First-principles data

Task: estimate the PET-MAD-S 1.6 (machine-learned potential) result for Mo2WB6 (space group R-3m) (remark: doubtful: the cell and its end members may not have kept one structure).
Answer: mixing energy relative to MoB₂ and WB₂ in the P6/mmm structure -0.710 meV/atom